* (001)-oriented perovskite CaNbO3 surface, 10.9 Å film: r2SCAN+D3(BJ) workfunction 2.8 eV
* (100)-oriented Ga-III surface (space group I4/mmm, No. 139), 11.2 Å film: HSE06 workfunction 4.1 eV [measured: Ga (orthorhombic, Cmce): work function = 4.2 eV]
* CoPtNi2 (space group I-4m2), (100) surface, 9.0 Å film: HSE06 (remark: doubtful: the run may have ended in a false, metastable or unconverged electronic or spin state) workfunction 4.3 eV
* CrAl4, thin film exposing the (101) face, about 12 Å thick ({215} on the underlying tetragonal axes), with Au for the outermost Al: r2SCAN (remark: doubtful) workfunction 4.5 eV